Computed values

[v2-sregTM] cubic Cu₄AuLa in #216, platinum at the gold position, 1 in every 4 substituted: N(E) within ~0.4 eV of EF = 0.478 states/eV per atom
[HSE06] orthorhombic Cd₃ZnBe₄S₂Te₆ in #42: mixing energy relative to Be₂Cd₂STe₃ and Be₂Zn₂STe₃ in the Pmm2 structure = 2.419 meV/atom